{"formula": "Pd2Si", "sg": "P-62m", "case": "Si-rich by 0.2 at.%", "xc": "r2SCAN + transition-state theory with r2SCAN vibrations", "remark": "this method missed its lab check on diffusion in compounds; the vibrations may not be converged with the k-points; a lower path may exist; the crystal distorts easily, so it may depend on the cell; may be far off, as the crystal is nearly unstable", "log10[D_Si (cm² s⁻¹)] for net mass transport, not tracer diffusion, at 100 °C, ⊥ c": -32.3, "log10[D_Si (cm² s⁻¹)] for net mass transport, not tracer diffusion, at 300 °C, ⊥ c": -21.6, "log10[D_Si (cm² s⁻¹)] for net mass transport, not tracer diffusion, at 400 °C, ⊥ c": -18.7, "D0,⟂c(Si), net-transport diffusion coefficient, not tracer [cm²/s]": 0.02}
{"formula": "CoSi", "sg": "P2_13", "case": "stoichiometric compound", "xc": "RPBE + transition-state theory with r2SCAN vibrations", "remark": "the same calculation in r2SCAN missed its lab check on diffusion in compounds; the vibrations' electronic state is unsure; a lower path may exist", "base-10 logarithm of the net-transport diffusion coefficient of silicon, as distinct from its tracer value, in cm²/s at 100 °C": -33.9, "base-10 logarithm of the net-transport diffusion coefficient of silicon, as distinct from its tracer value, in cm²/s at 300 °C": -22.2, "base-10 logarithm of the net-transport diffusion coefficient of silicon, as distinct from its tracer value, in cm²/s at 400 °C": -19.0}